Computed values

InFeF<sub>6</sub> (#2), uniaxial strain ε = -1.5% along [11-20]; HSE06 hybrid DFT (remark: doubtful: two programs disagree under PBEsol); lattice parameter along the a axis: 5.388 Å; lattice constant b: 5.425 Å
Ca<sub>4</sub>MgTe<sub>4</sub>S (#71); DFT (PBEsol); calculated energy band gap: 1.5 eV